{"compound": "4-layer GaSe stack with AbbA BccB AbbA BaaB stacking", "system": "stacking listed bottom to top, anions in uppercase", "method": "HSE06-D3(BJ) on r2SCAN+rVV10 geometries", "remark": "not checked against measurements", "change in electrostatic potential from the bottom vacuum to the top vacuum [mV]": -0.7, "out-of-plane 2D polarization (positive upward) [pC/m]": -0.006}
{"compound": "Al(C2H5)2(CH3O)/D0_23-ZrAl3(110) (Al-terminated)", "method": "detailed balance with unit sticking on r2SCAN+rVV10//rev-vdW-DF2", "remark": "the same calculation in rev-vdW-DF2 missed its lab check on binding energies; some starts fell apart, so it may be short-lived", "log10 k_des(200 °C) in s⁻¹": -4.7, "log10 k_des(300 °C) in s⁻¹": -0.6, "log10 k_des(400 °C) in s⁻¹": 2.2}
{"compound": "amorphous SiO2 surface model (OH coverage = 4.1 nm⁻²)", "system": "loss peak (mostly the antisymmetric deformation of CH3 bonded to N) in the infrared difference spectrum (after less before, reacting groups only, field normal to the surface, 20 cm-1 line width) of the step O-H* + (O)2Hf(C5H5)(NMe2)* → (O)3Hf(C5H5)* + HNMe2 (earlier: HfCp(NMe2)3 binds at O-H and loses NMe2 as HNMe2, then the grafted group loses NMe2 as HNMe2 to another O-H), cell covering 1.5 square nanometres", "method": "r2SCAN+rVV10", "remark": "such values missed their lab check in r2SCAN+rVV10; one small patch, and a learned potential made the glass; the product may have lower forms", "harmonic frequency [cm^-1]": 1473}
{"compound": "pristine molybdenum (110) substrate", "system": "C atom (in C8H20N2Si; bonded to 3 H and C; 3.1 Å above the adsorbate-free surface's top heavy atom; one of 2 alike) of reacted SiH2(NEt2)2 (split into C8H21N2Si (on Mo) and H (on Mo)), coverage 0.65 × 10¹⁴ cm⁻²", "method": "PBEsol ΔSCF on r2SCAN+rVV10 geometries", "remark": "not checked against measurements; other products may be lower", "core-level C 1s binding-energy shift (relative to C bonded to 3 H and C in gaseous SiH2(NEt2)2, after adding the adsorbate-free surface's work function) [eV]": -0.86}
{"compound": "monoclinic HfO2", "space_group": "P2_1/c", "system": "Sn at the Hf position paired with W at the Hf position, most favourable atomic arrangement for each defect charge", "method": "r2SCAN meta-GGA", "remark": "the supercell may bias an open shell's anisotropy; not checked against measurements", "lowest of the three principal elastic dipole components, charge +1, Fermi level pinned to the VBM (positive = lattice dilation) [eV]": -11.3, "middle principal elastic dipole moment at charge +1, Fermi level at VBM (sign convention: positive expands the crystal) [eV]": -4.5, "largest principal value of the elastic dipole tensor in charge state +1 with the Fermi level at the VBM (positive for lattice expansion) [eV]": -0.1}
{"compound": "ZrSiO4", "space_group": "I41/amd", "system": "C on Zr's site", "method": "DD-RSH-CAM", "nearest-neighbour C–O distance, charge state -3 [Å]": 1.25, "distance of the C atom from the lattice site, charge -3 [Å]": 1.44}
{"compound": "aqueous etch step in which water, assisted by NH3, cleaves the Si-Si bond of the Si cluster model Si(SiH3)2(OH)-SiH3", "system": "3 additional explicit water molecules, 1 M etchant, direct pathway without adduct formation", "method": "B3LYP-D4/C-PCM", "remark": "this method missed its lab check", "Gibbs energy change at 25 °C on going from the structure at the foot of the ωB97M-V barrier to the one at its top [kJ mol⁻¹]": 77.3}
{"compound": "2H-AlN", "system": "O at the N position paired with Si at the Al position, charge +1, spin 1/2, about Cs symmetry, nucleus: Al with 1 O at 1.82 Å and 3 N at 1.86 to 1.89 Å, 3.35 Å from the atom with the most spin, mean of 2 alike", "method": "HSE06 hybrid DFT", "remark": "this charge is never the stable one; the isotropic part lacks core polarization", "²⁷Al Fermi contact coupling A_iso [MHz]": -4.34, "²⁷Al anisotropic hyperfine constant b (A∥ = a + 2b) [MHz]": 0.88}
{"compound": "α-quartz GeO2", "system": "Al at the Ge position paired with Si at the Ge position, charge +1, spin 1, about C1 symmetry, nucleus: O with 1 Al at 1.84 Å and 1 Ge at 1.86 Å, with the most spin", "method": "HSE06 hybrid DFT", "principal component of A(¹⁷O) with the smallest absolute value [MHz]": 38.3, "intermediate-magnitude principal value of the ¹⁷O hyperfine tensor [MHz]": 40.2, "¹⁷O HFC principal value A_ii (greatest in magnitude) [MHz]": -153, "core-polarization contribution to the ¹⁷O isotropic hyperfine coupling constant [MHz]": 54.3}
{"compound": "suspended 6-cation-layer-thick TiO2 membrane cut parallel to the (101) plane of anatase (I41/amd)", "system": "2×1 cell, bare, doped with 1 N for O and 1 F for O per 39 Å² cell, dopants in the outermost cation layer", "method": "r2SCAN+rVV10", "remark": "not checked against measurements", "N doping energy relative to HF and NH3 as reactants and H2O as product [eV per N]": 1.118, "vacuum-level step change ΔΔE_vac (doped minus undoped, dopant side minus opposite side) [eV]": -0.08}
{"compound": "beta-N4Si3", "system": "Cd at the Si position, charge state -2, free-carrier scattering neglected, defect concentration 1 × 10²⁰ cm⁻³, directionally averaged", "method": "HSE06 (partly with r2SCAN force constants) + T-matrix and Boltzmann transport", "remark": "the same calculation in r2SCAN missed its lab check on dopants that give free carriers; the defect's scattering is probably a little low; this method makes the pure crystal's conductivity far too high", "lattice contribution to the thermal conductivity at 200 K [W m⁻¹ K⁻¹]": 68.4, "lattice contribution to the thermal conductivity at 400 K [W m⁻¹ K⁻¹]": 46.0, "lattice contribution to the thermal conductivity at 600 K [W m⁻¹ K⁻¹]": 35.8}
{"compound": "(2×2)-O_hcp/Ru(0001) at θ_O = 0.25", "system": "Cl atom (bonded to P; one of 3 alike) of intact adsorbed PCl3, coverage 0.99 × 10¹⁴ cm⁻²", "method": "PBEsol ΔSCF on r2SCAN+rVV10 geometries", "remark": "its lab check passed, but had no case like this; at best metastable, as a reacted form is lower", "BE(Cl 2p3/2) relative to the Fermi edge with single-line experimental calibration [eV]": 199.01}